At the r2SCAN+rVV10 level, the reaction GeH4(g) + Cl* → H* + GeH3Cl(g) (exchange with a surface group; the two bonds swap partners) at a surface Sn atom next to Ge on Ge(001)-(2×1):Cl (surface supercell of 2.56 nm²) shows a length of the new H-Sn bond in the product of 1.70 Å.